formula	space group	system	functional	remark	result
VMoSi	Ima2	on the lattice of TiMoSi	TPSS	-	density of states within about 0.2 eV of the Fermi level 1.019 states/eV per atom
L10 manganese aluminum	-	-1.6% equibiaxial strain in (110)	hybrid DFT (HSE06)	doubtful	lowest optical phonon at the zone centre (negative if imaginary) 253.4 cm⁻¹